Calculated properties

Formula; Symmetry; Functional; Energy of formation [eV/atom]
Ir3 O5; #6; DFT (r2SCAN); -0.83